According to r2SCAN, ZnSiN2 (I-42d) (at 4.5 GPa) has a volume strain εV of -1.942 %.
At the MS1 level, Bi3PS2 (Immm) shows an E_form of 0.1 eV atom⁻¹.
According to PET-OMAD-S (machine-learned potential), monoclinic Nb3ZrTa8 (C2/m, #12) has an atomic volume of 18 Å3/atom.
At the WC level, LuMo5 (P4/mmm) (+1% uniaxial strain along [100], other dimensions held) shows a density of states N(E) averaged over approximately EF ± 0.2 eV of 0.775 states/eV per atom.